compound & system & theory & remark & result \\
\hline
the aqueous cleavage of the Ge-H bond of GeH2(SiH3)-H (a cluster model of SiGe) by HF & 3 further explicit waters, etchant at 1 mol/L, direct path with no adduct & LC-ωPBE-D3(BJ)/SMD//B3LYP-D4 & this method missed its lab check; ωB97M-V's barriers for Ge and SiGe are far above those from measured etch rates & Gibbs free energy barrier at 25 °C (largest rise from the reactants or any preceding minimum) 149.0 kJ/mol; log10(k_Eyring/s⁻¹) per bond at 25 °C with 1 mol/L etchant -13.3 \\
aqueous cleavage of the Sn-O bond of Sn(CH3)(OH)2-OSn(OH)2CH3 (a cluster model of a tin-oxo resist) by two HF & route starting with metal binding of the new group, in 1 M pre-associated etchant with 3 extra explicit solvent waters & ωB97M-V/SMD//B3LYP-D4 & this method missed its lab check; the metal has fewer neighbors than in many solids, so may react far more easily than its film; the metal may hold too few waters; ωB97M-V's barriers on metals are below measured ones; forms with a further bridge, which can be much lower, were left out & Gibbs free energy barrier at 25 °C (largest rise from the reactants or any preceding minimum) 35.3 kJ/mol; log10(k_Eyring/s⁻¹) per bond at 25 °C with 1 mol/L pre-associated etchant 6.6 \\
Si–O bond-breaking reaction of the HF2⁻ anion with the aluminum silicate cluster Si(OH)3-OAl(OH)2(H2O) in water & 3 added explicit waters, c(etchant) = 1 mol/L, along the associative path & ωB97M-V/C-PCM//B3LYP-D4 & this method missed its lab check; the metal has fewer neighbors than in many solids, so may react far more easily than its film; the metal may hold too few waters; forms with a further bridge, which can be much lower, were left out & Gibbs free energy barrier at 25 °C (largest rise from the reactants or any preceding minimum) 49.7 kJ/mol; log10(k_Eyring/s⁻¹) per bond at 25 °C with 1 mol/L etchant 4.1 \\
H3PO4-assisted Si(NHSiH3)2F-NHSiH3 + H2O reaction (aqueous Si–N cleavage, silicon nitride cluster model) & 3 added explicit waters, c(etchant) = 1 mol/L, along the associative path & r2SCAN-D4/SMD//B3LYP-D4 & this method missed its lab check; ωB97M-V's Si-N barriers are far below those from measured etch rates & largest free energy barrier at 25 °C measured from the reactants or any preceding on- or off-pathway minimum 52.7 kJ/mol; log10(k_Eyring/s⁻¹) per bond at 25 °C with 1 mol/L etchant 3.6 \\
the aqueous oxidation of the Si-Si bond of SiH(SiH3)2-SiH3 (a cluster model of silicon) by HOCl & 3 further explicit waters, etchant at 1 mol/L, one-step oxidation & PBE0-D3(BJ)/SMD//B3LYP-D4 & this method missed its lab check & Gibbs free energy barrier at 25 °C (largest rise from the reactants or any preceding minimum) 91.4 kJ/mol; log10(k_Eyring/s⁻¹) per bond at 25 °C with 1 mol/L etchant -3.2 \\
aqueous cleavage of the Si-O bond of Si(CH3)3-OSi(OH)3 (a cluster model of a silylated oxide or low-k film) by water (helped by NH3) & with 3 extra water molecules treated explicitly, 1 mol L⁻¹ etchant, direct pathway involving no adduct & PBE0-D3(BJ)/SMD//B3LYP-D4 & this method missed its lab check & Gibbs free energy barrier at 25 °C (largest rise from the reactants or any preceding minimum) 92.2 kJ/mol; log10(k_Eyring/s⁻¹) per bond at 25 °C with 1 mol/L etchant -3.4 \\
aqueous cleavage of the Al-O bond of [Al(OH)3-OSi(OH)3]⁻ (a cluster model of a silicate of Al) by F⁻ & pathway with the entering group first bound to the metal, at 1 M etchant with 3 more explicit waters & ωB97M-V/C-PCM//B3LYP-D4 & this method missed its lab check; continuum solvation is poor at so high a charge; the metal has fewer neighbors than in many solids, so may react far more easily than its film; the metal may hold too few waters; ωB97M-V's barriers on metals are below measured ones; forms with a further bridge, which can be much lower, were left out & Gibbs free energy barrier at 25 °C (largest rise from the reactants or any preceding minimum) 47.6 kJ/mol; log10(k_Eyring/s⁻¹) per bond at 25 °C with 1 mol/L etchant 4.5 \\
Si–H bond cleavage in SiH3-H by OH⁻ in aqueous solution & 3 added explicit waters, c(etchant) = 1 mol/L, along the associative path & r2SCAN-D4/SMD//B3LYP-D4 & this method missed its lab check & Gibbs free energy barrier at 25 °C (largest rise from the reactants or any preceding minimum) 60.7 kJ/mol; log10(k_Eyring/s⁻¹) per bond at 25 °C with 1 mol/L etchant 2.2 \\
HF2⁻-mediated cleavage of the Si–O bond of SiF2-O in cyclic SiF2O(SiH2O)2, a molecular model of strained SiO2, in water & +3 explicit H2O, 1 M etchant, associative route, 2nd alternative to the lowest route found & LC-ωPBE-D3(BJ)/SMD//B3LYP-D4 & this method missed its lab check & Gibbs free energy barrier at 25 °C (largest rise from the reactants or any preceding minimum) 25.8 kJ/mol \\
HCl attack on an Y(OH)F(H2O)-OY(OH)2(H2O) cluster representing Y2O3 with Y–O bond rupture in aqueous medium & 3 additional H2O treated explicitly, pre-associated etchant at 1 mol dm⁻³, initial addition of the new group to the metal as an alternative to the lowest route found & ωB97M-V/SMD//B3LYP-D4 & this method missed its lab check; the metal has fewer neighbors than in many solids, so may react far more easily than its film; the metal may hold too few waters; ωB97M-V's barriers on metals are below measured ones; forms with a further bridge, which can be much lower, were left out & Gibbs free energy barrier at 25 °C (largest rise from the reactants or any preceding minimum) 54.7 kJ/mol \\
Si–Si scission in Si(SiH3)2(OH)-SiH3 (Si cluster model) by HO2⁻ in water without O–O scission & 3 added explicit waters, c(etchant) = 1 mol/L, along the associative path & ωB97M-V/SMD//B3LYP-D4 & this method missed its lab check & Gibbs free energy barrier at 25 °C (largest rise from the reactants or any preceding minimum) 45.3 kJ/mol; log10(k_Eyring/s⁻¹) per bond at 25 °C with 1 mol/L etchant 4.9; Eyring log(k_2/M⁻¹ s⁻¹) per bond at 25 °C and infinite dilution 7.4 \\
aqueous cleavage of the Sn-O bond of Sn(CH3)(OH)2-OSn(OH)2CH3 (a cluster model of a tin-oxo resist) by HF2⁻ & 3 additional explicit water molecules, 1 M etchant, alternative to the lowest pathway found, incoming group binds to the metal first & PBE0-D3(BJ)/SMD//B3LYP-D4 & this method missed its lab check; the metal has fewer neighbors than in many solids, so may react far more easily than its film; the metal may hold too few waters; ωB97M-V's barriers on metals are below measured ones; forms with a further bridge, which can be much lower, were left out & Gibbs free energy barrier at 25 °C (largest rise from the reactants or any preceding minimum) 35.6 kJ/mol \\